Calculated properties

crystal; space group; case; experiment; theory; result
Na1 O4 V2; C2/c; -; -; LDA; magnetic moment 0.00 μB/atom
Be2 C1; Fm-3m; -; -; B3LYP; theoretical band gap 2.74 eV
Ruddlesden-Popper Sr2TiO4; I4/mmm; -; formation enthalpy -2287.4 kJ/mol (298 K); vdW-DF3-opt2; formation energy -3.31 eV/atom
bixbyite In2O3; Ia-3; on the r2SCAN structure; electronic permittivity 4.6 (bixbyite); r2SCAN with independent particles and r2SCAN's gap; electronic permittivity 4.31